Formula & Space group & Theory & L* value & Color coordinate a* & b* (CIELAB color) & Chroma C* \\
\hline
Nb4MoMn & P4/mmm & r2SCAN meta-GGA & 83 & 0.00 & 2 & 2 \\